| formula | system | theory | remark | C_Q (e²qQ/h) of ¹¹⁵In [MHz] |
|---|---|---|---|---|
| non-crystalline InGaZnO4 formed by cooling at 3 kelvin per picosecond | In atom (bonded to 5 O at 2.03 to 2.27 Å), defect-free quenched configuration #3 | HSE06 on r²SCAN geometries | such values missed their lab check, which had only other elements; a learned potential made the glass | -338 |